Calculated properties

formula; symmetry; system; method; remark; result; measured
Ti2TaAl9; I4/mmm; interstitial hydrogen; DFT-r2SCAN; in a cell of 24 atoms; "binding energy of a single interstitial H atom -0.25 eV; volume occupied by a single inserted H atom 1.7 Å³"; -
NbRuW17S35; P3m1; -; r2SCAN+rVV10; -; formation energy from the elements -0.85 eV atom⁻¹; -
VMnSi4; P6_422; -; DFT-r2SCAN; -; "modulus of elasticity in shear 165 GPa; modulus of elasticity 391 GPa"; -
Ta4ReAu2; I4/mmm; -; DFT-r2SCAN; -; bulk modulus B 235 GPa; -
Ti4SnC3; P6_3/mmc; (10-10) surface; DFT-r2SCAN; -; vacuum work function 3.90 eV; -
AuIn7Ga8Al16O48; P2; -; DFT-HSE06; -; formation energy from the elements -2.31 eV atom⁻¹; -
Bi12CuIn19O48; P-1; -; HSEsol; -; volume 14.2 A^3/atom; -
RbTl2BiSe3; P2_13; -; r2SCAN+rVV10; -; formation energy from the elements -0.66 eV atom⁻¹; -
PdInTe4; P2/m; -; r2SCAN+rVV10; -; "volumetric mass density 7.49 g/cc; E_hull (compound itself excluded from the hull) 50 meV/atom; cohesion energy 3.15 eV atom⁻¹; density of states at the Fermi level 0.36 per eV per atom"; -
CsTmCdTe3; Cmcm; -; G0W0 with the Wannier-Mott model (from r2SCAN); "with the binding by the Wannier-Mott model; 4f levels left out"; "calculated optical bandgap at the G0W0/BSE level 2.80 eV; energy of the lowest-lying direct excitonic state at the G₀W₀+BSE level 2.84 eV"; band gap 2.01 eV (orthorhombic)
TiFeSb; P4_2/mmc; (1 1 0) surface; DFT-r2SCAN; -; specific surface energy 1.27 J m-2; -
TiW2; Fd-3m; dilute Cu solute; DFT-r2SCAN; -; "solution energy of Cu 1.04 eV; E_sol(Cu) at the solubility limit 1.39 eV; volume change per Cu solute atom -4.9 Å³; heat of solution at saturation minus that from the element 0.35 eV"; -